First-principles data

Crystal & Symmetry & Case & Theory & Remark & Result \\
\hline
(110) MoSiZr surface & Fmmm & slab thickness = 8.8 Å & PBEsol & - & mean density of states in a window of roughly ±0.2 eV centred on E$_F$ 0.928 states/eV per atom \\
TiRuO4 & Cmmm & (010) surface, 13.3 Å film & PBE & - & mean density of states in a window of roughly ±0.2 eV centred on E$_F$ 0.500 states/eV per atom; spin polarisation of the electronic states near the Fermi level -21.58 %; largest single-site spin moment (m$_{max}$) 0.945 μB \\
Li2AuGa & F-43m & (110) surface, 8.7 Å film & LDA & - & mean density of states in a window of roughly ±0.2 eV centred on E$_F$ 0.292 states/eV per atom \\
(10-10) hcp Sc surface & - & slab thickness = 8.6 Å & r2SCAN+rVV10 & - & mean density of states in a window of roughly ±0.2 eV centred on E$_F$ 1.678 states/eV per atom \\
(11-20) ordered W$_{0.5}$Mo$_{0.5}$N surface & P3m1 & slab thickness = 5.6 Å & LDA & - & mean density of states in a window of roughly ±0.2 eV centred on E$_F$ 0.562 states/eV per atom \\
TiNiGeV & Pmn21 & - & optB86b-vdW & - & mean density of states in a window of roughly ±0.2 eV centred on E$_F$ 1.060 states/eV per atom \\
(10-10) C$_3$Hf$_2$Ti surface & P-3m1 & slab thickness = 5.5 Å & PBE & - & mean density of states in a window of roughly ±0.2 eV centred on E$_F$ 0.499 states/eV per atom \\
IrPtAu2 & P-6m2 & (11-20) surface, 5.5 Å film & r2SCAN & - & mean density of states in a window of roughly ±0.2 eV centred on E$_F$ 0.947 states/eV per atom \\
(110) Au surface & Im-3m & slab thickness = 11.5 Å & PW91 & - & mean density of states in a window of roughly ±0.2 eV centred on E$_F$ 0.306 states/eV per atom \\
(100) FeRh$_2$Sb surface & I4/mmm & slab thickness = 6.1 Å & PBE & - & mean density of states in a window of roughly ±0.2 eV centred on E$_F$ 0.920 states/eV per atom; spin polarisation of the electronic states near the Fermi level -15.66 %; largest single-site spin moment (m$_{max}$) 3.001 μB \\
In2CO & R3m & (11-20) surface, 5.5 Å film & WC & doubtful & mean density of states in a window of roughly ±0.2 eV centred on E$_F$ 0.280 states/eV per atom \\
TiSi2 & - & (001) film, about 7 Å thick, with Sn for the outermost Si & PBEsol & - & mean density of states in a window of roughly ±0.2 eV centred on E$_F$ 0.583 states/eV per atom \\
(11-20) CHfMoN surface & P3m1 & slab thickness = 7.5 Å & r2SCAN & - & mean density of states in a window of roughly ±0.2 eV centred on E$_F$ 0.513 states/eV per atom \\
TiTaC2 & P4/mmm & - & LDA & - & mean density of states in a window of roughly ±0.2 eV centred on E$_F$ 0.303 states/eV per atom; mean Fermi velocity ⟨v$_F$⟩ 6.667 10⁵ m/s \\
(001) ReTe$_2$ surface & Pa-3 & slab thickness = 9.8 Å & PBE & - & mean density of states in a window of roughly ±0.2 eV centred on E$_F$ 0.560 states/eV per atom \\
BiMn$_2$Sb & P-6m2 & - & WC & - & mean density of states in a window of roughly ±0.2 eV centred on E$_F$ 0.512 states/eV per atom; mean Fermi velocity ⟨v$_F$⟩ 5.194 10⁵ m/s; spin polarisation of the electronic states near the Fermi level -0.23 %; largest single-site spin moment (m$_{max}$) 3.622 μB \\
FeTi2S4 & C2/m & (001) surface, 15.0 Å film & PBEsol & doubtful & mean density of states in a window of roughly ±0.2 eV centred on E$_F$ 0.472 states/eV per atom \\
HfN$_3$Ti$_2$ & I4/mmm & - & PBE & - & mean density of states in a window of roughly ±0.2 eV centred on E$_F$ 0.365 states/eV per atom \\
(100) ordered Hf$_{0.6}$Zr$_{0.4}$N surface & C2/m & slab thickness = 9.3 Å & PBE & - & mean density of states in a window of roughly ±0.2 eV centred on E$_F$ 0.314 states/eV per atom \\
(11-20) WC-type NNb surface & P-6m2 & slab thickness = 5.9 Å & PBE & - & mean density of states in a window of roughly ±0.2 eV centred on E$_F$ 0.627 states/eV per atom \\
AuCuHf$_4$ & C2/m & - & PBE & - & mean density of states in a window of roughly ±0.2 eV centred on E$_F$ 0.493 states/eV per atom \\
AlCoW & P3$_1$12 & - & PBEsol & - & mean density of states in a window of roughly ±0.2 eV centred on E$_F$ 0.720 states/eV per atom \\
Al$_3$CuLa & - & film with its surfaces parallel to the (100) planes, approx. thickness 8 Å, Co instead of the outermost Cu & PBEsol & - & mean density of states in a window of roughly ±0.2 eV centred on E$_F$ 0.698 states/eV per atom \\
(111) fcc Pt surface & - & slab thickness = 20.6 Å & PBE & - & mean density of states in a window of roughly ±0.2 eV centred on E$_F$ 1.939 states/eV per atom \\